First-principles data

At the r²SCAN level, monoclinic La3Ni2Zn4 [No. 12] shows an electronic density of states at the Fermi level N(EF) of 0.70 per eV per atom.